{"formula": "transition state of the gas-phase reaction HfCp2Cl2 + Si(OH)2(OSiH3)2 → Hf(OSi(OH)(OSiH3)2)Cp2Cl + HCl", "case": "singlet path; second reactant: a molecular model of a geminal silanol; surface modeled: silica", "xc": "ωB97X-D3(BJ)", "H-Cl distance (forming bond) [Å]": 1.64, "Mayer bond order of the developing hydrogen–chlorine bond": 0.44}
{"formula": "homogeneous gas reaction WOCl4 + HCl → W(OH)Cl5 (addition route)", "xc": "ωB97X-D3(BJ)", "d(H–Cl) of the broken bond in the product [Å]": 2.72, "product Mayer bond order for the broken hydrogen–chlorine bond": 0.00, "length of the new tungsten–chlorine bond in the reaction product [Å]": 2.33, "BO_Mayer(W–Cl) of the new bond in the product": 1.04, "length of the new hydrogen–oxygen bond in the reaction product [Å]": 0.97, "BO_Mayer(H–O) of the new bond in the product": 0.91}
{"formula": "transition state for protolytic elimination of HCl from TaCl5 + HN(CH3)2 to form Ta(N(CH3)2)Cl4 in the gas phase", "case": "on the S = 0 spin surface", "xc": "ωB97X-D3(BJ)", "H-Cl distance (forming bond) [Å]": 1.38, "Mayer bond order of the developing hydrogen–chlorine bond": 0.75}
{"formula": "entrance-channel complex of the gas-phase GeCl4 + N2H4 → GeCl3NHNH2 + HCl protolysis", "case": "multiplicity = 1", "xc": "ωB97X-D3(BJ)", "H-Cl internuclear distance for the bond formed in going from reactants to products [Å]": 2.61, "hydrogen-chlorine bond order from Mayer analysis for the bond that the reaction forms": 0.04}